Formula & Case & Method & Remark & Core-level N 1s binding-energy shift (relative to N bonded to 2 C and Al in gaseous Al(NEt2)3) [eV] \\
\hline
α-cristobalite SiO2(101) with 4.9 single silanols per nm² & N atom (in C12H31AlN3; bonded to H, 2 C and Al; donating an H bond to O) of reacted Al(NEt2)3 (turned into C12H31AlN3 (with H from the slab, on O)), coverage 0.61 per nm² & HSE06 ΔSCF on r2SCAN+rVV10 geometries & not checked against measurements; other products may be lower & 3.00 \\